Simulation summary

Within rev-vdW-DF2, the Ca_Sr defect (site 1 of 2) in ordered Sr4As0.5P2.5 in No. 82 (6.25% Ca-doped) is found to have a density of states within about 0.4 eV of the Fermi energy of 0.871 states/eV per atom.
Within DFT (PBEsol), the Va_Ba⁰ defect (next to 4 Ba and 8 Sr) in ordered Ba2.5Sr2.5Mg in No. 12 (36 atoms per supercell) is found to have a density of states within about 0.4 eV of the Fermi energy of 1.401 states/eV per atom.
Within HSE06 hybrid DFT, Y2Au2ZnHg2 in No. 8 is found to have a density of states within about 0.4 eV of the Fermi energy of 0.409 states/eV per atom and a mixing energy relative to Y2Au2Zn3 and Y2Au2Hg3 in the C2/m structure of -7.214 meV atom⁻¹.
Within DFT-LDA, the Bi_As defect in CaPd2PAs in No. 107 (1/9 substitution) is found to have a density of states within about 0.4 eV of the Fermi energy of 0.413 states/eV per atom.
Within rev-vdW-DF2, TaRhCu4 in F-43m is found to have a density of states within about 0.4 eV of the Fermi energy of 0.411 states/eV per atom.
A neutral Ca vacancy in Ca2MgGa3Al4 in P-4m2 (30-atom cell) was studied in MS0, where its density of states within about 0.4 eV of the Fermi energy equals 0.252 states/eV per atom.
Within DFT (PBEsol), the Pd_Ni defect in Mo7Ni in No. 229 (1/4 substitution) is found to have a density of states within about 0.4 eV of the Fermi energy of 0.901 states/eV per atom.
Within rev-vdW-DF2, the Va_Se⁰ defect (site 7 of 8) in ordered NbW0.5Mo0.5Se4 in No. 156 (36 atoms per supercell) is found to have a density of states within about 0.4 eV of the Fermi energy of 0.377 states/eV per atom.
Zr substituting for Hf (3-fold site) in Hf4SeS in P-6m2 (1 in 16) was studied in HSEsol, where its density of states within about 0.4 eV of the Fermi energy equals 0.371 states/eV per atom.
Within DFT (PBEsol), the Va_Mg⁰ defect (site 2 of 3) in SrMg6Al2 in No. 123 (72 atoms per supercell) is found to have a density of states within about 0.4 eV of the Fermi energy of 0.473 states/eV per atom.
Within r2SCAN+SOC, the Be_Ge defect (site 1 of 2) in Pt2Ge in No. 157 (1/9 substitution) is found to have a density of states within about 0.4 eV of the Fermi energy of 0.341 states/eV per atom.
Within r2SCAN+SOC, the La_Sr defect (18-fold site) in Sr3Ag9In2 in No. 12 (1/6 substitution) is found to have a density of states within about 0.4 eV of the Fermi energy of 0.428 states/eV per atom.
Within DFT (PBEsol), the C_i⁰ defect in HfZr3NbN5 in No. 107 (50 atoms per supercell) (remark: doubtful: the cells may differ in a second way, such as a distortion that only some of them made, so their differences needn't come from the stated change) is found to have a density of states within about 0.4 eV of the Fermi energy of 0.297 states/eV per atom.
Mg2Rh2Al in No. 127 was studied in HSE06 hybrid DFT, where its density of states within about 0.4 eV of the Fermi energy equals 0.212 states/eV per atom.
The Mo_Bi defect (site 1 of 2) in monoclinic barium bismuthate in No. 12 (1/6 substitution) was studied in DFT (PBEsol), where its density of states within about 0.4 eV of the Fermi energy equals 0.102 states/eV per atom.
Within r2SCAN+SOC, the He_i⁰ defect in Ta4NbMo3 in No. 47 (32 atoms per supercell) is found to have a density of states within about 0.4 eV of the Fermi energy of 0.816 states/eV per atom.
Within HISS, the Cr_Mo defect (site 1 of 2) in WTiMo2S8 in No. 156 (1/6 substitution) is found to have a density of states within about 0.4 eV of the Fermi energy of 0.071 states/eV per atom.
The W_Mo⁰ defect in TaVW4Mo2 in No. 115 (32 atoms per supercell) was studied in DFT (PBEsol), where its density of states within about 0.4 eV of the Fermi energy equals 0.452 states/eV per atom.
Ta substituting for Ca (next to 3 Ga, 7 In and 3 Pt) in Ca2Pt2In3Ga in Cm (1 in 8) was studied in WC, where its density of states within about 0.4 eV of the Fermi energy equals 0.429 states/eV per atom.
The Cl_O defect (site 2 of 3) in BaNbP2O8 in No. 12 (1/24 substitution) was studied in SCAN+rVV10 (remark: doubtful: the average over energy may be far from the value at the Fermi level itself, and can even change the other way), where its density of states within about 0.4 eV of the Fermi energy equals 0.474 states/eV per atom.
Within DFT (PBEsol), the Ga_i⁰ defect in Sc5Ga2Si in No. 69 (32 atoms per supercell) (remark: doubtful: it relaxed to a cell whose proportions differ from the given one's by over 8%) is found to have a density of states within about 0.4 eV of the Fermi energy of 0.962 states/eV per atom.
Within DFT (PBEsol), B2 ScPd is found to have a density of states within about 0.4 eV of the Fermi energy of 0.709 states/eV per atom.
Within DFT-LDA, Ca2Zn3In in No. 8 is found to have a density of states within about 0.4 eV of the Fermi energy of 0.498 states/eV per atom.
The Va_Rh⁰ defect in RhPd3 in No. 221 (32 atoms per supercell) was studied in HSE06 hybrid DFT, where its density of states within about 0.4 eV of the Fermi energy equals 1.108 states/eV per atom.
Within DFT (PBEsol), the Va_Ti⁰ defect in Ti2MoAu in No. 225 (32 atoms per supercell) is found to have a density of states within about 0.4 eV of the Fermi energy of 0.777 states/eV per atom.
Within WC, Pt substituting for Rh (site 2 of 3) in La2Rh4GaAs3 in C222 (1 in 12) is found to have a density of states within about 0.4 eV of the Fermi energy of 0.674 states/eV per atom.
CsO3 (cesium ozonide) in No. 14 was studied in DFT-LDA, where its density of states within about 0.4 eV of the Fermi energy equals 0.657 states/eV per atom.
Within r2SCAN meta-GGA, the Mn_Co defect in TiTaRuCo in No. 47 (1/8 substitution) is found to have a density of states within about 0.4 eV of the Fermi energy of 0.474 states/eV per atom, a spin polarisation near the Fermi level of 44.99 %, a total spin moment per cell of 12.17 μB and a largest atomic spin magnetic moment of 1.629 μB.
Within BEEF-vdW, the Ga_i⁰ defect in Ba2Ga3Al4Ge in No. 115 (40 atoms per supercell) is found to have a density of states within about 0.4 eV of the Fermi energy of 0.307 states/eV per atom.
The Va_O⁰ defect in SrCoSeO6 in No. 149 (27 atoms per supercell) was studied in r2SCAN meta-GGA, where its density of states within about 0.4 eV of the Fermi energy equals 0.228 states/eV per atom, its spin polarisation near the Fermi level equals -33.57 %, its total spin moment per cell equals 2.998 μB and its largest atomic spin magnetic moment equals 1.623 μB.
ordered Be2Hf0.75Zr0.25 in No. 69 was studied in HSE06 hybrid DFT, where its density of states within about 0.4 eV of the Fermi energy equals 0.441 states/eV per atom and its mixing energy relative to Be2Hf and Be2Zr in the P6/mmm structure equals 0.330 meV atom⁻¹.
CuIn4AlO8 in No. 216 was studied in r2SCAN meta-GGA, where its density of states within about 0.4 eV of the Fermi energy equals 0.388 states/eV per atom, its spin polarisation near the Fermi level equals -37.58 % and its largest atomic spin magnetic moment equals 0.177 μB.